Compound	Symmetry	System	Theory	Computed minimum direct band gap [eV]
Zn2SSe	P3m1	[0001] axis strained by +2.25%, remaining dimensions unchanged	HSE06 hybrid DFT	2.498
ZnAlAsSe	R3m	-1.5% biaxial (0001) strain at constant perpendicular cell length	HSE06 hybrid DFT	2.547
strontium hexafluorogermanate	Fm-3m	+2.4% (111) biaxial strain	GGA-PBEsol	6.205
ScBiSb2Se2Te4	Pm	-	DD-RSH-CAM	1.091